DFT results

With HSE06 on r2SCAN geometries, we obtain for an O atom (bonded to 2 In and 2 Zn; 3.13 Å from the defect) at an O vacancy holding one H (charge +1; as H on metal; the missing O was bonded to 1 In, 1 Ga and 1 Zn; nearest metals Ga at 1.5 Å, Zn at 2.4 Å, In at 3.3 Å, Zn at 3.4 Å and Zn at 3.4 Å) in amorphous InGaZnO4 of low density (5.24 g/cm³) (remark: such values missed their lab check; a learned potential made the glass) an electric quadrupole coupling constant C_Q of the O-17 nucleus of 3.07 MHz.